Simulation summary

With HSEsol, we obtain for the barium gallium nitride Ba<sub>3</sub>GaN<sub>3</sub> in P2<sub>1</sub>/c a heat of formation of -0.58 eV per atom.
With r²SCAN, we obtain for intermetallic SrPb<sub>2</sub>Sn<sub>2</sub> in Cmcm a heat of formation of -0.34 eV per atom.
Calculations on the radium strontium mercury silicide Ra<sub>2</sub>Sr<sub>2</sub>HgSi in P2<sub>1</sub>/m with r²SCAN yield a heat of formation of -0.34 eV per atom.
With r²SCAN, we obtain for the yttrium zinc sulfide Y<sub>4</sub>ZnS<sub>3</sub> in Pm-3m a heat of formation of -1.79 eV per atom.
Calculations on Dy6ReO12 in P21/c with PBEsol yield a heat of formation of -3.24 eV per atom.
Calculations on intermetallic PdCu<sub>3</sub>Zn<sub>2</sub> in P4/mmm with r²SCAN yield a heat of formation of -0.21 eV per atom.
Calculations on LuI3 in R-3c with r²SCAN yield a heat of formation of -1.48 eV per atom. Experimentally, LuI3 (R-3) has a formation enthalpy of -133.2 kcal/mol (298 K).
With HSE06+D3, we obtain for Ga<sub>16</sub>W<sub>2</sub>O<sub>24</sub>Se<sub>3</sub>S in Pm a heat of formation of -1.81 eV per atom.